DFT results

zincite (ZnO), C(O), charge +1, spin 3/2, about C3v symmetry, nucleus: Zn with 3 O at 1.93 to 1.94 Å and 1 C at 2.14 Å, 2.14 Å from the atom with the most spin, mean of 3 alike / DD-PBE0 on HSE06 geometries (remark: this charge is never the stable one; the isotropic part lacks core polarization) / isotropic hyperfine coupling constant of ⁶⁷Zn: -0.47 MHz / b(⁶⁷Zn) (hyperfine convention A∥ = a + 2b): 4.36 MHz
InGaZnO4 in P2/m, no. 10, Co(Ga), Ga and Zn ordered in rows, charge 0, spin 2, about Cs symmetry, nucleus: Zn with 4 O at 1.98 to 2.01 Å, 3.34 Å from the atom with the most spin, mean of 2 alike / r²SCAN on HSE06 geometries (remark: the isotropic part lacks core polarization) / isotropic hyperfine coupling constant of ⁶⁷Zn: 1.08 MHz / b(⁶⁷Zn) (hyperfine convention A∥ = a + 2b): 0.37 MHz